Calculated properties

BLYP run on Ag2Cu2SO (Cmm2) finished: E_form = -0.27 eV per atom